formula  case  theory  remark  binding-energy shift of the B 1s photoemission peak from its position in the defect-free material [eV]
hexagonal BN  v_N-Al_B associate, at the measured lattice, charge +1, atom: B with 2 N at 1.40 to 1.43 Å, 1.5 Å from the defect  PBEsol ΔSCF on r2SCAN geometries  such values missed their lab check, which had only other elements  1.26